Relaxed structures from a DFT study of interstitial H at the 90° Shockley partial in Ge (Fd-3m)

They can include metastable forms and reference structures, such as a clean host or a free molecule. Learned potentials proposed many of the starting structures, and made any amorphous part.

The defect in the dipole's cell (Ge576H, charge +1), relaxed in r2SCAN:
577
Lattice="19.6666 -19.7399 -0.006 21.9507 19.7399 -0.0039 0 0 16.0607" pbc="T T T"
Ge 17.185 -13.561 0.034
Ge 24.107 -13.556 0.039
Ge 19.497 -12.74 0.03
Ge 26.376 -12.683 0.032
Ge 12.456 -10.29 0.023
Ge 7.804 -6.953 0.048
Ge 10.134 -6.048 0.044
Ge 33.218 -2.936 0.033
Ge 32.108 3.503 0.023
Ge 32.085 6.027 0.019
Ge 34.412 6.946 0.028
Ge 27.419 9.452 -0.004
Ge 29.758 10.282 0.024
Ge 15.837 12.709 0.021
Ge 22.72 12.745 0.029
Ge 18.112 13.566 0.026
Ge 25.033 13.563 0.04
Ge 21.94 -16.855 0.089
Ge 17.291 -16.025 0.07
Ge 10.123 -3.525 0.069
Ge 5.287 -2.873 0.106
Ge 32.695 -0.536 0.057
Ge 36.934 2.871 0.07
Ge 9.041 3.03 0.117
Ge 4.546 3.727 0.097
Ge 18.013 16.021 0.067
Ge 24.93 16.027 0.081
Ge 20.288 16.862 0.079
Ge 39.658 -0.411 0.155
Ge 2.596 0.42 0.184
Ge 37.311 0.411 0.185
Ge 4.947 -0.411 0.259
Ge 9.489 0.652 0.546
Ge 11.863 0.667 1.495
Ge 29.947 -0.64 1.829
Ge 16.44 -0.417 1.772
Ge 18.796 0.41 1.839
Ge 25.695 0.422 1.824
Ge 29.777 -10.218 1.944
Ge 32.087 -7.082 1.94
Ge 20.654 -6.168 1.95
Ge 27.506 -6.196 1.937
Ge 27.561 -3.765 1.912
Ge 20.764 -3.703 1.915
Ge 13.728 -3.635 1.901
Ge 29.865 -3.063 1.919
Ge 16.127 -2.868 1.899
Ge 23.093 -2.862 1.912
Ge 23.352 -0.404 1.86
Ge 19.097 2.865 1.898
Ge 26.06 2.869 1.916
Ge 12.308 3.049 1.866
Ge 28.463 3.639 1.917
Ge 21.429 3.704 1.91
Ge 14.62 3.755 1.882
Ge 14.681 6.197 1.925
Ge 21.547 6.17 1.95
Ge 16.982 6.998 1.944
Ge 10.123 7.107 1.943
Ge 12.436 10.243 1.949
Ge 13.664 -13.602 2.045
Ge 20.659 -13.565 2.044
Ge 15.988 -12.755 2.035
Ge 22.954 -12.738 2.04
Ge 15.965 -10.28 2.003
Ge 22.91 -10.28 1.997
Ge 18.293 -9.461 1.993
Ge 11.289 -9.432 2.032
Ge 25.2 -9.441 1.989
Ge 18.327 -6.993 1.955
Ge 25.211 -6.997 1.956
Ge 11.304 -6.922 2.039
Ge 34.353 -6.217 2.018
Ge 13.66 -6.121 1.956
Ge 34.288 -3.779 2.048
Ge 28.544 6.121 1.967
Ge 30.91 6.901 2.02
Ge 23.877 6.993 1.959
Ge 17.003 9.447 1.982
Ge 30.923 9.414 2.029
Ge 23.915 9.461 1.996
Ge 19.297 10.284 1.992
Ge 26.244 10.276 2.007
Ge 19.259 12.744 2.031
Ge 26.221 12.751 2.043
Ge 21.555 13.567 2.041
Ge 18.48 -16.852 2.086
Ge 20.774 -16.025 2.087
Ge 6.595 -6.151 2.061
Ge 6.516 -3.675 2.1
Ge 36.527 -2.885 2.071
Ge 8.834 -2.771 2.115
Ge 33.37 2.739 2.062
Ge 5.692 2.895 2.115
Ge 35.686 3.661 2.066
Ge 7.914 3.827 2.113
Ge 7.851 6.259 2.051
Ge 21.447 16.028 2.081
Ge 23.742 16.853 2.096
Ge 1.483 -0.42 2.186
Ge 36.119 -0.439 2.17
Ge 33.701 0.269 2.199
Ge 40.755 0.423 2.164
H 31.382 -0.287 2.265
Ge 6.059 0.441 2.289
Ge 8.437 -0.328 2.482
Ge 12.927 -0.315 3.577
Ge 28.959 0.349 3.808
Ge 15.323 0.423 3.756
Ge 28.626 -7.024 3.944
Ge 30.945 -6.326 3.941
Ge 30.942 -3.928 3.931
Ge 17.273 -3.704 3.915
Ge 24.19 -3.7 3.93
Ge 19.63 -2.88 3.919
Ge 26.499 -2.884 3.916
Ge 12.56 -2.766 3.899
Ge 19.904 -0.421 3.861
Ge 26.658 -0.423 3.885
Ge 22.246 0.426 3.877
Ge 29.582 2.764 3.936
Ge 15.669 2.87 3.882
Ge 22.557 2.881 3.921
Ge 17.987 3.693 3.907
Ge 24.915 3.707 3.927
Ge 11.261 3.935 3.898
Ge 18.095 6.156 3.949
Ge 11.264 6.337 3.939
Ge 13.58 7.038 3.937
Ge 17.177 -13.567 4.048
Ge 19.49 -12.746 4.045
Ge 26.373 -12.69 4.048
Ge 12.448 -10.299 4.038
Ge 19.454 -10.281 4.007
Ge 26.337 -10.255 4.001
Ge 14.787 -9.461 4.006
Ge 21.764 -9.455 4
Ge 28.628 -9.442 3.956
Ge 14.818 -6.974 3.969
Ge 21.79 -6.993 3.965
Ge 17.169 -6.173 3.958
Ge 24.096 -6.159 3.96
Ge 32.067 3.48 4.046
Ge 32.063 6.014 4.042
Ge 25.031 6.174 3.966
Ge 34.397 6.932 4.045
Ge 20.406 6.991 3.96
Ge 27.384 6.973 3.977
Ge 13.581 9.458 3.957
Ge 20.441 9.456 3.997
Ge 27.418 9.456 4.012
Ge 15.871 10.276 3.989
Ge 22.753 10.279 4.007
Ge 29.759 10.281 4.037
Ge 15.832 12.715 4.025
Ge 22.72 12.745 4.044
Ge 18.106 13.572 4.039
Ge 21.94 -16.857 4.103
Ge 17.281 -16.031 4.083
Ge 24.105 -13.559 4.054
Ge 7.806 -6.954 4.062
Ge 10.135 -6.048 4.059
Ge 10.125 -3.525 4.083
Ge 33.158 -2.996 4.077
Ge 5.288 -2.873 4.12
Ge 36.921 2.869 4.083
Ge 9.043 3.03 4.132
Ge 4.545 3.725 4.112
Ge 25.034 13.562 4.055
Ge 18.003 16.029 4.08
Ge 24.931 16.026 4.096
Ge 20.28 16.863 4.092
Ge 39.605 -0.415 4.158
Ge 2.6 0.419 4.197
Ge 37.23 0.403 4.18
Ge 4.951 -0.412 4.273
Ge 32.692 -0.605 4.402
Ge 9.493 0.652 4.559
Ge 30.322 -0.635 5.54
Ge 11.864 0.668 5.509
Ge 16.437 -0.417 5.792
Ge 27.524 -6.183 5.948
Ge 20.758 -3.704 5.936
Ge 27.582 -3.744 5.923
Ge 13.727 -3.635 5.917
Ge 29.892 -3.022 5.906
Ge 16.126 -2.868 5.916
Ge 23.085 -2.865 5.936
Ge 23.316 -0.405 5.91
Ge 18.793 0.411 5.864
Ge 25.638 0.436 5.904
Ge 19.096 2.864 5.915
Ge 26.05 2.878 5.941
Ge 12.308 3.049 5.882
Ge 21.427 3.705 5.931
Ge 28.455 3.654 5.95
Ge 14.62 3.756 5.898
Ge 14.681 6.197 5.942
Ge 15.965 -10.279 6.018
Ge 22.913 -10.277 6.012
Ge 29.777 -10.222 5.96
Ge 18.293 -9.461 6.009
Ge 11.288 -9.432 6.048
Ge 25.205 -9.435 6.004
Ge 32.087 -7.089 5.957
Ge 18.324 -6.994 5.973
Ge 25.224 -6.988 5.97
Ge 20.651 -6.169 5.968
Ge 34.358 -6.233 6.033
Ge 13.66 -6.121 5.972
Ge 28.535 6.132 5.989
Ge 21.547 6.17 5.967
Ge 30.903 6.908 6.041
Ge 16.981 7 5.958
Ge 23.877 6.994 5.977
Ge 10.124 7.104 5.959
Ge 17.003 9.449 5.993
Ge 30.921 9.419 6.046
Ge 23.915 9.462 6.012
Ge 12.436 10.238 5.965
Ge 19.296 10.285 6.005
Ge 26.245 10.276 6.024
Ge 19.257 12.745 6.041
Ge 18.477 -16.852 6.096
Ge 20.772 -16.024 6.1
Ge 13.664 -13.596 6.061
Ge 20.66 -13.564 6.058
Ge 15.989 -12.754 6.05
Ge 22.954 -12.736 6.054
Ge 11.303 -6.921 6.054
Ge 6.597 -6.152 6.074
Ge 34.289 -3.798 6.076
Ge 6.519 -3.676 6.114
Ge 36.522 -2.886 6.092
Ge 8.835 -2.772 6.129
Ge 33.371 2.766 6.093
Ge 5.694 2.895 6.129
Ge 35.693 3.669 6.081
Ge 7.916 3.826 6.128
Ge 7.852 6.258 6.067
Ge 26.222 12.75 6.058
Ge 21.554 13.568 6.054
Ge 21.447 16.029 6.093
Ge 23.742 16.853 6.107
Ge 1.474 -0.42 6.188
Ge 36.145 -0.433 6.233
Ge 40.74 0.421 6.156
Ge 6.066 0.442 6.3
Ge 33.749 0.317 6.387
Ge 8.441 -0.328 6.495
Ge 12.924 -0.315 7.593
Ge 29.287 0.314 7.654
Ge 26.876 -0.41 7.816
Ge 15.318 0.424 7.773
Ge 30.948 -3.912 7.929
Ge 17.273 -3.702 7.934
Ge 24.217 -3.685 7.941
Ge 19.629 -2.878 7.94
Ge 26.534 -2.858 7.923
Ge 12.558 -2.766 7.915
Ge 19.896 -0.419 7.892
Ge 22.236 0.429 7.92
Ge 29.644 2.769 7.931
Ge 15.667 2.871 7.899
Ge 22.556 2.884 7.943
Ge 17.985 3.695 7.923
Ge 11.26 3.934 7.915
Ge 19.46 -10.275 8.022
Ge 26.34 -10.251 8.016
Ge 14.791 -9.454 8.022
Ge 21.771 -9.448 8.014
Ge 28.631 -9.438 7.971
Ge 14.82 -6.969 7.985
Ge 21.802 -6.984 7.979
Ge 28.631 -7.018 7.959
Ge 30.947 -6.314 7.952
Ge 17.171 -6.17 7.975
Ge 24.112 -6.146 7.972
Ge 24.916 3.711 7.954
Ge 18.094 6.156 7.962
Ge 25.029 6.177 7.987
Ge 11.263 6.336 7.956
Ge 13.579 7.039 7.954
Ge 20.405 6.992 7.975
Ge 27.383 6.975 8.002
Ge 13.58 9.459 7.976
Ge 20.441 9.455 8.009
Ge 27.417 9.458 8.032
Ge 15.873 10.269 8.004
Ge 22.753 10.279 8.022
Ge 15.838 12.706 8.041
Ge 21.943 -16.856 8.113
Ge 17.291 -16.023 8.096
Ge 17.184 -13.56 8.063
Ge 24.107 -13.557 8.068
Ge 19.496 -12.739 8.059
Ge 26.375 -12.687 8.062
Ge 12.454 -10.289 8.054
Ge 7.805 -6.952 8.078
Ge 10.134 -6.047 8.074
Ge 10.123 -3.525 8.099
Ge 33.176 -3.017 8.109
Ge 5.29 -2.874 8.132
Ge 36.933 2.876 8.099
Ge 9.041 3.03 8.148
Ge 32.089 3.524 8.07
Ge 4.547 3.727 8.124
Ge 32.076 6.044 8.061
Ge 34.408 6.948 8.062
Ge 29.758 10.283 8.054
Ge 22.722 12.744 8.056
Ge 18.111 13.567 8.054
Ge 25.035 13.562 8.068
Ge 18.009 16.024 8.095
Ge 24.933 16.025 8.107
Ge 20.284 16.861 8.105
Ge 39.641 -0.412 8.172
Ge 2.607 0.421 8.195
Ge 37.286 0.415 8.208
Ge 4.955 -0.412 8.278
Ge 32.726 -0.636 8.502
Ge 9.489 0.652 8.577
Ge 11.86 0.667 9.526
Ge 30.383 -0.634 9.6
Ge 16.43 -0.416 9.81
Ge 20.776 -3.697 9.948
Ge 27.601 -3.727 9.937
Ge 13.725 -3.634 9.933
Ge 29.917 -3.018 9.921
Ge 16.124 -2.867 9.933
Ge 23.109 -2.856 9.947
Ge 23.413 -0.402 9.896
Ge 18.783 0.414 9.885
Ge 25.786 0.418 9.865
Ge 19.094 2.868 9.933
Ge 26.082 2.871 9.948
Ge 12.307 3.048 9.898
Ge 21.426 3.709 9.95
Ge 14.618 3.757 9.914
Ge 15.971 -10.271 10.033
Ge 22.919 -10.27 10.027
Ge 29.777 -10.217 9.977
Ge 18.299 -9.455 10.024
Ge 25.211 -9.427 10.019
Ge 32.087 -7.075 9.974
Ge 18.333 -6.987 9.987
Ge 25.233 -6.979 9.985
Ge 20.662 -6.162 9.982
Ge 27.534 -6.169 9.964
Ge 13.66 -6.119 9.988
Ge 28.488 3.628 9.956
Ge 28.551 6.115 9.999
Ge 14.679 6.198 9.959
Ge 21.545 6.173 9.984
Ge 16.981 6.997 9.972
Ge 23.874 6.997 9.996
Ge 10.123 7.107 9.975
Ge 17.005 9.444 10.007
Ge 23.913 9.464 10.029
Ge 12.435 10.248 9.981
Ge 19.299 10.281 10.019
Ge 26.243 10.279 10.042
Ge 18.491 -16.846 10.108
Ge 20.782 -16.018 10.112
Ge 13.675 -13.585 10.077
Ge 20.667 -13.558 10.072
Ge 15.999 -12.745 10.065
Ge 22.961 -12.73 10.068
Ge 11.29 -9.427 10.064
Ge 11.304 -6.918 10.07
Ge 6.595 -6.151 10.091
Ge 34.367 -6.245 10.05
Ge 34.311 -3.816 10.1
Ge 6.516 -3.675 10.13
Ge 36.538 -2.888 10.107
Ge 8.832 -2.771 10.145
Ge 33.391 2.777 10.105
Ge 5.691 2.896 10.144
Ge 35.709 3.681 10.097
Ge 7.913 3.827 10.143
Ge 7.852 6.26 10.082
Ge 30.91 6.916 10.061
Ge 30.922 9.425 10.063
Ge 19.263 12.739 10.055
Ge 26.22 12.752 10.075
Ge 21.559 13.565 10.067
Ge 21.454 16.025 10.104
Ge 23.748 16.852 10.119
Ge 1.506 -0.419 10.194
Ge 36.203 -0.429 10.243
Ge 40.791 0.431 10.156
Ge 6.056 0.441 10.316
Ge 33.828 0.336 10.412
Ge 8.434 -0.328 10.511
Ge 12.919 -0.315 11.61
Ge 29.372 0.288 11.767
Ge 15.312 0.424 11.789
Ge 17.279 -3.699 11.945
Ge 19.637 -2.874 11.948
Ge 12.556 -2.766 11.931
Ge 26.553 -2.847 11.943
Ge 19.925 -0.418 11.888
Ge 26.931 -0.405 11.853
Ge 22.281 0.423 11.902
Ge 15.666 2.871 11.914
Ge 17.982 3.697 11.94
Ge 11.258 3.934 11.93
Ge 19.466 -10.269 12.037
Ge 26.344 -10.245 12.032
Ge 14.795 -9.45 12.037
Ge 21.777 -9.443 12.029
Ge 28.634 -9.427 11.987
Ge 14.824 -6.966 11.999
Ge 21.809 -6.979 11.994
Ge 28.638 -7.004 11.977
Ge 30.954 -6.29 11.974
Ge 17.175 -6.166 11.988
Ge 24.119 -6.139 11.988
Ge 30.969 -3.884 11.958
Ge 24.233 -3.678 11.956
Ge 29.667 2.759 11.955
Ge 22.569 2.881 11.951
Ge 24.931 3.701 11.959
Ge 18.092 6.159 11.98
Ge 25.035 6.17 11.996
Ge 11.263 6.337 11.971
Ge 13.578 7.043 11.97
Ge 20.403 6.994 11.992
Ge 27.39 6.965 12.009
Ge 13.579 9.465 11.992
Ge 20.44 9.457 12.027
Ge 27.42 9.451 12.044
Ge 15.877 10.261 12.018
Ge 22.751 10.282 12.039
Ge 21.941 -16.854 12.132
Ge 17.307 -16.015 12.109
Ge 17.194 -13.552 12.077
Ge 24.108 -13.554 12.084
Ge 19.504 -12.733 12.074
Ge 26.376 -12.683 12.078
Ge 12.458 -10.284 12.069
Ge 7.803 -6.951 12.094
Ge 10.133 -6.047 12.09
Ge 10.121 -3.524 12.115
Ge 33.21 -3.007 12.12
Ge 36.955 2.884 12.11
Ge 32.107 3.528 12.084
Ge 4.546 3.728 12.141
Ge 32.086 6.046 12.075
Ge 34.416 6.954 12.078
Ge 29.758 10.285 12.07
Ge 15.846 12.694 12.056
Ge 22.72 12.746 12.074
Ge 18.118 13.56 12.066
Ge 25.033 13.564 12.086
Ge 18.024 16.013 12.106
Ge 24.931 16.028 12.125
Ge 20.297 16.858 12.116
Ge 5.288 -2.872 12.15
Ge 39.705 -0.411 12.163
Ge 2.599 0.421 12.222
Ge 37.387 0.432 12.179
Ge 9.04 3.031 12.163
Ge 4.949 -0.411 12.301
Ge 32.832 -0.611 12.498
Ge 9.484 0.652 12.592
Ge 11.856 0.667 13.542
Ge 30.511 -0.623 13.753
Ge 16.439 -0.416 13.816
Ge 13.727 -3.634 13.947
Ge 16.127 -2.867 13.944
Ge 23.404 -0.404 13.905
Ge 18.796 0.412 13.883
Ge 25.768 0.413 13.873
Ge 19.097 2.866 13.943
Ge 12.306 3.048 13.912
Ge 14.617 3.756 13.928
Ge 15.976 -10.266 14.048
Ge 22.921 -10.269 14.043
Ge 29.778 -10.215 13.991
Ge 18.302 -9.451 14.039
Ge 25.213 -9.423 14.035
Ge 32.084 -7.065 13.996
Ge 18.334 -6.985 14.001
Ge 25.238 -6.973 14.001
Ge 20.662 -6.161 13.995
Ge 27.539 -6.156 13.982
Ge 13.661 -6.12 14.002
Ge 20.776 -3.696 13.96
Ge 27.615 -3.711 13.962
Ge 29.936 -2.997 13.959
Ge 23.108 -2.858 13.957
Ge 26.085 2.865 13.961
Ge 28.492 3.626 13.968
Ge 21.43 3.705 13.956
Ge 28.552 6.112 14.012
Ge 14.679 6.198 13.972
Ge 21.547 6.171 13.995
Ge 16.98 7 13.992
Ge 23.878 6.993 14.005
Ge 10.123 7.109 13.989
Ge 17.003 9.448 14.029
Ge 23.914 9.461 14.042
Ge 12.433 10.256 13.998
Ge 19.297 10.283 14.038
Ge 18.484 -16.848 14.13
Ge 20.778 -16.02 14.132
Ge 13.688 -13.575 14.091
Ge 20.665 -13.559 14.09
Ge 16.008 -12.738 14.08
Ge 22.96 -12.729 14.085
Ge 11.29 -9.428 14.079
Ge 11.304 -6.919 14.085
Ge 34.372 -6.253 14.06
Ge 6.594 -6.151 14.107
Ge 34.315 -3.831 14.113
Ge 6.514 -3.675 14.146
Ge 36.547 -2.903 14.11
Ge 33.431 2.772 14.098
Ge 35.728 3.696 14.107
Ge 7.852 6.261 14.098
Ge 30.911 6.913 14.073
Ge 30.923 9.423 14.077
Ge 26.244 10.276 14.053
Ge 19.26 12.742 14.075
Ge 26.22 12.75 14.089
Ge 21.556 13.568 14.086
Ge 21.451 16.029 14.126
Ge 23.745 16.855 14.14
Ge 8.832 -2.772 14.161
Ge 1.489 -0.417 14.225
Ge 36.342 -0.435 14.19
Ge 40.765 0.426 14.197
Ge 5.692 2.896 14.161
Ge 7.914 3.828 14.159
Ge 6.056 0.442 14.335
Ge 34.053 0.37 14.325
Ge 8.433 -0.329 14.529
Ge 12.925 -0.315 15.622
Ge 29.291 0.32 15.756
Ge 15.321 0.423 15.799
Ge 12.558 -2.766 15.945
Ge 19.913 -0.419 15.897
Ge 26.871 -0.399 15.884
Ge 22.26 0.424 15.906
Ge 15.668 2.871 15.927
Ge 11.259 3.935 15.945
Ge 26.343 -10.246 16.047
Ge 21.771 -9.448 16.045
Ge 28.634 -9.427 16.001
Ge 14.822 -6.969 16.014
Ge 21.801 -6.984 16.008
Ge 28.636 -7.004 15.992
Ge 30.949 -6.278 15.999
Ge 17.173 -6.169 16.002
Ge 24.11 -6.145 16.002
Ge 30.99 -3.868 15.984
Ge 17.277 -3.7 15.959
Ge 24.219 -3.684 15.971
Ge 19.634 -2.877 15.961
Ge 26.532 -2.849 15.96
Ge 29.658 2.774 15.981
Ge 22.563 2.88 15.962
Ge 17.986 3.694 15.952
Ge 24.924 3.702 15.965
Ge 18.095 6.156 15.994
Ge 25.033 6.17 16.01
Ge 11.263 6.337 15.985
Ge 13.579 7.04 15.983
Ge 20.406 6.992 16.005
Ge 27.387 6.967 16.02
Ge 13.58 9.461 16.003
Ge 20.44 9.456 16.043
Ge 15.873 10.271 16.04
Ge 19.46 -10.274 16.052
Ge 14.793 -9.454 16.051
Ge 22.752 10.279 16.053
